Li1 Lu1 Ni1 Pb1 (space group F-43m, no. 216) was studied in hybrid DFT (HSE06), where its electron band mass equals 0.46 m_0. As2 Pd4 Sb2 Zr3 (space group I-42m, no. 121) was studied in DFT (r2SCAN), where its electron band mass equals 0.29 m_0. Al6 Ga1 P7 (space group R3m, no. 160) was studied in DFT-PBEsol, where its electron band mass equals 0.33 m_0. O6 Pb3 Sc2 (space group I4/mmm, no. 139) was studied in SG4, where its electron band mass equals 0.41 m_0. Within rVV10, F1 I1 Sn1 (space group Pnma, no. 62) (remark: doubtful) is found to have an electron band mass of 0.54 m_0. Ge3 N4 O2 Si1 (space group P1, no. 1) was studied in DFT-PBEsol, where its electron band mass equals 0.37 m_0. O4 Rb3 Tc1 (space group I-42m, no. 121) was studied in DFT (r2SCAN), where its electron band mass equals 1.65 m_0. Within rVV10, CS2 (space group P42/mnm) (at 0.5 GPa) is found to have an electron band mass of 0.94 m_0.